- SrLa₂S₂F₄ [I4/mmm]: SevenNet-0+D3(BJ) (machine-learned potential) mean atomic volume 17.9 Å^3/atom
- HgMgC₄N₄S₄ [I4̄]: HSE theoretical band gap E_g 3.61 eV
- HfPtPd2 [I4/mmm]: HSE lowest Γ-point phonon frequency excluding acoustic modes (imaginary reported as negative) 111.8 1/cm
- RbPtO₆I [P312], +1.6% (112̄0) biaxial strain, out-of-plane dimension fixed: r²SCAN lowest Γ-point phonon frequency excluding acoustic modes (imaginary reported as negative) 61.45 1/cm, average ε_∞ 3.693, long-wavelength refractive index n_∞ averaged over polarisation directions 1.922
- PbHg2ZnS4 [R3m], on the lattice of CdHg2ZnS4: r²SCAN average nearest-neighbor distance 2.452 Å, average distance from the Pb site to its 4 nearest neighbors 2.746 Å
- Mo₃Se₂Te₄ [P3m1]: r2SCAN+rVV10 theoretical direct gap E_g,dir 0.377 eV
- ilmenite-type NaNbO3 [R-3], -1% biaxial strain in the (0001) plane: SevenNet-l3i5 (machine-learned potential) E(ε) − E(0) 2.146 meV atom⁻¹, average in-plane stress (tensile positive) -2.568 GPa
- intermetallic Ta₄RuCo [I422]: r²SCAN elastic constant C33 369.3 GPa, elastic constant C44 58.86 GPa, Voigt-Reuss-Hill Poisson ratio ν_VRH 0.371, longitudinal sound velocity v_l (polycrystalline) 4.616 km s⁻¹, polycrystalline transverse sound velocity 2.089 km s⁻¹, θ_D^el 277.1 K
- SiTiN₂O [I4mm]: GGA-PBEsol (remark: doubtful) effective mass of electrons 0.94 m0
- K2NbRuO6 [P4/mmm]: r²SCAN magnetization M 0.28 μB/atom
- intermetallic Ag₅Cu [P4/mmm]: MS-PBEl DOS within ~0.2 eV of E_F 0.272 states/eV per atom
- HfSnS₂Se₂ [P3̄m1], -1.5% (0001) biaxial strain, out-of-plane dimension fixed: r2SCAN+D3(BJ) E(ε) − E(0) 5.892 meV atom⁻¹, average in-plane stress (tensile positive) -2.617 GPa
- 1T-titanium disulfide [P3̄m1], [11̄00]–[112̄0] shear strain: +3.6%: r2SCAN+D3(BJ) DOS within ~0.2 eV of E_F 0.075 states/eV per atom, E(ε) − E(0) 4.831 meV atom⁻¹, shear stress 2.231 GPa
- Al₂GeTe [I4̄2d], [100]–[001] shear strain: +0.75%: optPBE-vdW E(ε) − E(0) 0.164 meV atom⁻¹, shear stress 0.272 GPa
- ScInN2 [R-3m]: DFT-LDA effective mass of electrons 0.70 m0
- intermetallic TaNb₂Au₆ [R3̄m]: PET-MAD-S 1.6 (machine-learned potential) (remark: without LO-TO splitting) maximum zone-center phonon frequency (no LO-TO splitting) 183 1/cm
- titanium niobium molybdenum silicide TiNbMoSi₅ [P4/mmm]: r²SCAN mass density 5.445 g/cm^3, average nearest-neighbor distance 2.706 Å, length of lattice vector a 3.919 Å, unit cell dimension c 7.491 Å, average distance from the Si site to its 12 nearest neighbors 2.732 Å
- BaAuSi₂P₃ [P2₁/m]: r²SCAN hole eff. mass (directional harmonic avg.) 0.412 m0
- Sc2ZrZn [P4mm]: r2SCAN+SOC theoretical band gap E_g 0.00 eV
- Zr₂InN MAX phase, (112̄0) in-plane biaxial strain of -1%: PET-OMAD-S (machine-learned potential) E(ε) − E(0) 2.479 meV atom⁻¹, average in-plane stress (tensile positive) -2.369 GPa
- scandium zinc carbide Sc₃ZnC [Pm3̄m]: PET-OMAD-S (machine-learned potential) mean atomic volume 17.6 Å^3/atom
- sodium lithium tantalum oxide NaLi₂TaO₄ [C2/m]: SevenNet-l3i5 (machine-learned potential) mean atomic volume 11.3 Å^3/atom
- calcium palladium cobalt phosphide CaPdCoP₂ [F222]: HSE DOS within ~0.4 eV of E_F 0.251 states/eV per atom, DOS spin polarization near E_F -19.96 %, largest local magnetic moment (spin contribution) 1.853 Bohr magnetons
- gallium tin bismuth selenide Ga₄SnBi₂Se [I4̄2m]: GGA-PBEsol mean atomic volume 29.1 Å^3/atom